Simulation summary

| formula | space group | case | theory | remark | result |
|---|---|---|---|---|---|
| orthorhombic pentatantalum trisilicide | Fmmm | - | r²SCAN+rVV10 | - | mean density of states in a window of roughly ±0.4 eV centred on EF 0.333 states/eV per atom |
| CrV2WN4 | P-6m2 | neutral V vacancy, 32-atom cell | r2SCAN | doubtful | mean density of states in a window of roughly ±0.4 eV centred on EF 0.315 states/eV per atom; net μ_spin per cell 0.039 μB; largest atomic spin magnetic moment 1.880 μB |